According to HSE06, Gd4P3Sb (space group Cmmm) has an E_form of -1.60 eV per atom.

According to LDA, Al6As7Ga (space group I-4m2) has an E_form of -0.44 eV per atom.

At the GGA-PBEsol level, CoTi2 (space group I4/mcm) shows an E_form of -0.29 eV per atom.

At the MS2 level, N4Ti3 (space group C2/m) (remark: doubtful: it includes the strain energy of another functional's geometry) shows an E_form of -1.54 eV per atom.

At the LDA level, CuHf2Zr (space group P4/mmm) shows an E_form of -0.09 eV per atom.

According to LDA, Ga4NP2As (space group R3m) (remark: doubtful: it includes the strain energy of another functional's geometry) has an E_form of -0.27 eV per atom.

At the LDA level, Pb4SeSn2Te5 (space group P3m1) (remark: doubtful: it includes the strain energy of another functional's geometry) shows an E_form of -0.35 eV per atom.

According to r²SCAN, Sr2Cu2Zn (space group Immm) has an E_form of -0.10 eV per atom.

According to HSE06, GeO4Si (space group Pnc2) has an E_form of -2.16 eV per atom.

According to r²SCAN, Al4InP5 (space group I-4) has an E_form of -0.67 eV per atom.

At the rVV10 level, I6Mg2Pb (space group C2/m) shows an E_form of -1.25 eV per atom.

According to OFR2, SrMgAu5 (space group I-4m2) (remark: doubtful: it includes the strain energy of another functional's geometry) has an E_form of -0.54 eV per atom.

At the r2SCAN-L level, IrMo (space group Amm2) (remark: doubtful: it includes the strain energy of another functional's geometry) shows an E_form of -0.18 eV per atom.

According to r²SCAN, K2TeBr4I2 (space group I4/m) has an E_form of -1.19 eV per atom.

At the HSE06 level, CaMgS2 (space group Cmcm) shows an E_form of -1.87 eV per atom.

At the r²SCAN level, YTlSe2 (space group P63/mmc) shows an E_form of -1.62 eV per atom.